| compound | symmetry | theory | remark | energy relative to the composition-weighted average of Ca4Bi2O and Ca4As2O in their I4/mmm forms [meV per atom] |
|---|---|---|---|---|
| Ca4BiAsO | Cmcm | SCAN | doubtful: it includes the strain energy of another functional's geometry | 20.42 |